First-principles data

Crystal  Symmetry  System  measured  Method  Remark  Result
Cd₂Zn₄S₂TeSe₃  No. 8  -2% uniaxial deformation along [001]  -  DFT-r2SCAN  -  hole effective mass (harmonic mean over directions) 0.342 mₑ; energy difference ΔE with respect to the unstrained lattice 2.053 meV per atom; uniaxial stress σ (positive in tension) -1.313 GPa
Mg₄SSe₃  No. 38  -  -  DFT-PBEsol  -  hole effective mass (harmonic mean over directions) 0.535 mₑ
2H-gallium phosphide  -  -  GaP (F-43m): hole mass 0.6 m_e (single value)  EV93  -  hole effective mass (harmonic mean over directions) 0.313 mₑ
AgGaS2  R-3m  +0.75% shear strain between [11-20] and [1-100]  -  DFT-PBEsol  doubtful  hole effective mass (harmonic mean over directions) 0.556 mₑ